Computed values

Within r²SCAN+D3(BJ), Sn substituting for Nb (site 1 of 3) in 4H-NbSe2 (P-6m2) (1 in 16) (remark: doubtful: the cells may differ in a second way, such as a distortion that only some of them made, so their differences needn't come from the stated change) is found to have a density of states within about 0.4 eV of the Fermi level of 0.630 states/eV per atom.
Lutetium replacing lanthanum (LuLa) (next to 10 Ge and 2 Pt) in La2PtGe3 (lanthanum platinum germanide) (No. 25) (1 in 8) was studied in r²SCAN-L (remark: doubtful: it includes the strain energy of another functional's geometry), where its substitution energy equals 0.98 eV.
Mn8Fe3NiAs4 (manganese iron nickel arsenide) (No. 215) was studied in WC (remark: doubtful), where its density of states within about 0.4 eV of the Fermi level equals 0.820 states/eV per atom, its spin polarisation near the Fermi level equals 52.84 % and its largest spin moment on one atom equals 2.614 μB.
Within DFT (r2SCAN), a (010) slab of MgCdZn3Te5 (magnesium cadmium zinc telluride) (about 9 Å thick (on the ordered crystal's own axes), with O for the outermost Te) is found to have a theoretical smallest direct gap of 1.455 eV.
Within DFT (PBEsol), the (100) surface of Mg4LaIr2 (P42/mnm) (4.2 Å film) is found to have a density of states within about 0.2 eV of the Fermi level of 0.604 states/eV per atom.
Within DFT (r2SCAN), half-Heusler RuHfSb(110) (4.4 Å film) is found to have a work function of 4.03 eV.
Ba2SiGeTe6 (No. 1) was studied in MS0, where its volume equals 39.2 Å³/atom.
Boron replacing platinum (BPt) in 1T-platinum disulphide (1 in 9) was studied in rev-vdW-DF2, where its lattice constant a equals 3.555 Å, its lattice constant c equals 5.048 Å, its mean distance from the doped site to its 6 nearest neighbours equals 2.337 Å and its change in volume per atom equals -1.408 %.
A (100) slab of La3B4 (lanthanum boride) (No. 71) (4.8 Å film) was studied in HISS (remark: doubtful: it includes the strain energy of another functional's geometry), where its surface energy equals 1.42 J/m2.
Zirconium replacing scandium (ZrSc) in Lu2ScAlO6 (lutetium scandium aluminum oxide) (No. 146) (1 in 4) was studied in RS-DDH, where its theoretical widest gap near the Fermi level equals 4.120 eV, its theoretical gap between filled and empty levels equals 2.363 eV, its net spin moment of the cell equals 1 μB and its largest spin moment on one atom equals 0.161 μB.
Within DFT (r2SCAN), a (100) slab of CaCoNiGe2 (calcium cobalt nickel germanide) (No. 119) (7.9 Å film) is found to have a density of states within about 0.2 eV of the Fermi level of 0.521 states/eV per atom, a spin polarisation near the Fermi level of 5.08 % and a largest spin moment on one atom of 1.390 μB.
Within HISS, Mg4CdHg5Te10 (magnesium cadmium mercury telluride) (No. 5) is found to have a theoretical band gap of 1.51 eV.